Calculated properties

Within optB88-vdW//r2SCAN+rVV10, the reaction N-H* + MoCl5 → N-MoCl4* + HCl on amorphous Si3N4 with 4.3 NH2 and 4.3 NH per nm² (1.16 nm² cell) (remark: r2SCAN+rVV10 missed its lab check on barriers; its edge-sharing tetrahedra may be unusually reactive; one patch of a glass that a learned potential made; the slab has a lower form) is found to have a transition-state energy (relative to the separated reactants) of -1.02 eV.
Within r2SCAN on r2SCAN+rVV10 geometries, the reaction Si-O + H2S → Si-SH + H-O of one molecule with one Si-O bond in SiO2 (amorphous) (at one 1.64 Å bond picked for a low product, with the attacked Si bonded to 4 O, and the leaving O to 2 Si at an angle of 128° to the bond) (remark: barely checked against measurements; a learned potential made the glass; probably about 0.2 eV too low, to judge by coupled cluster on molecules) is found to have a transition-state energy (relative to the free gas and the empty glass) of 1.36 eV and an activation barrier (from the molecule's lowest state beside the bond) of 1.43 eV.
Within optB88-vdW//r2SCAN+rVV10, the reaction Hf(NEtMe)4 → Hf(NEtMe)3* + NEtMe* (Hf(NEtMe)4 = tetrakis(ethylmethylamido)hafnium) at a full inhibitor layer of acetic acid (bound by AcOH → C2H3O2* + ½ H2; 7.6 per nm²) on bare Ru(0001) (1.57 nm² cell) (remark: not checked against measurements; a surface atom is drawn up, over an unknown barrier; from a constrained structure, not a true saddle; its electronic state is in doubt) is found to have a transition-state energy (relative to the separated reactants) of 5.09 eV, an activation barrier (from the adsorbed state) of 6.01 eV and a shift of the transition-state energy by the inhibitor (inhibited less uninhibited surface, each at its best site) of 7.40 eV.
The reaction O-H* + AlMe2(OiPr) → O-AlMe2* + iPrOH (AlMe2(OiPr) = isopropoxodimethylaluminium) at a full inhibitor layer of aniline (bound by aniline + OH* → C6H6N* + H2O; 4.5 per nm²) on amorphous Al2O3 with 7.2×10¹⁴ OH/cm² (1.11 nm² cell) was studied in r2SCAN+rVV10 (remark: not checked against measurements; a higher saddle may lie on the way; one patch of a glass that a learned potential made; the slab has a lower form), where its transition-state energy (relative to the separated reactants) equals 2.25 eV, its activation barrier (from the adsorbed state) equals 2.78 eV and its shift of the transition-state energy by the inhibitor (inhibited less uninhibited surface, each at its best site) equals 4.67 eV.
The reaction [C2H5O]* + Ru(EtCp)2 → EtCp* + [C2H5O]Ru(EtCp) (Ru(EtCp)2 = bis(ethylcyclopentadienyl)ruthenium) at a full inhibitor layer of ethanol (bound by EtOH + OH* → C2H5O* + H2O; 5.9 per nm²), less one molecule per cell, on amorphous HfO2 with 6.7×10¹⁴ OH/cm² (1.19 nm² cell) was studied in ωB97M-V//r2SCAN+rVV10 (remark: not checked against measurements; from a constrained structure, not a true saddle; one patch of a glass that a learned potential made), where its transition-state energy (relative to the separated reactants) equals 4.80 eV and its activation barrier (from the adsorbed state) equals 5.84 eV.
The reaction Hf(NMe2)4 → C8H23HfN4* + H* (by C-H scission; Hf(NMe2)4 = tetrakis(dimethylamido)hafnium) at a full inhibitor layer of 3-hexyne (bound by hexyne → C6H9* + ½ H2; 3.3 per nm²) on bare Mo(110) slab (1.54 nm² cell) was studied in optB88-vdW//r2SCAN+rVV10 (remark: not checked against measurements), where its transition-state energy (relative to the separated reactants) equals 1.61 eV, its activation barrier (from the adsorbed state) equals 2.53 eV and its shift of the transition-state energy by the inhibitor (inhibited less uninhibited surface, each at its best site) equals 4.39 eV.
Within optB88-vdW//r2SCAN+rVV10, the reaction [C5H7O2]* + MoCl5 → Cl* + [C5H7O2]MoCl4* at a full inhibitor layer of acetylacetone (enol) (bound by Hacac → C5H7O2* + ½ H2; 2.7 per nm²) on bare W(110) slab (1.48 nm² cell) (remark: not checked against measurements; a lower path may exist; the top may be a constrained point on the way into the layer) is found to have a transition-state energy (relative to the separated reactants) of -0.57 eV.
The reaction [C4H7O]* + Hf(NMe2)4 → NMe2* + [C4H7O]Hf(NMe2)3* (Hf(NMe2)4 = tetrakis(dimethylamido)hafnium) at a full inhibitor layer of butanal (bound by butanal → C4H7O* + ½ H2; 5.6 per nm²) on bare TiN(100) slab (1.78 nm² cell) was studied in rev-vdW-DF2//r2SCAN+rVV10 (remark: not checked against measurements; from a constrained structure, not a true saddle), where its transition-state energy (relative to the separated reactants) equals 3.40 eV and its activation barrier (from the adsorbed state) equals 3.99 eV.
The reaction Si-O + H2O → Si-OH + H-O of one molecule with one Si-O bond in Al2SiO5 (amorphous) (at one 1.61 Å bond picked for a low product, with the attacked Si bonded to 4 O, and the leaving O to 1 Si and 1 Al at an angle of 113° to the bond) was studied in PBE0-D3(BJ) on r2SCAN+rVV10 geometries (remark: barely checked against measurements; a learned potential made the glass; other bonds change too; probably about 0.2 eV too low, to judge by coupled cluster on molecules; the search is unsure in glasses with a metal; the highest of 2 saddles; a higher saddle may lie on the way), where its transition-state energy (relative to the free gas and the empty glass) equals 0.41 eV.
The reaction Si-O + H2O → Si-OH + H-O of one molecule with one Si-O bond in OSG (SiCOH) with a Si-CH2-Si to Si-O-Si ratio of 1:3 (Si32C16O48H32 cell) (lowest found in a search over such bonds) was studied in r2SCAN+rVV10 (remark: barely checked against measurements; the glass is a bond-switching model; probably about 0.2 eV too low, to judge by coupled cluster on molecules), where its transition-state energy (relative to the free gas and the empty glass) equals 0.74 eV.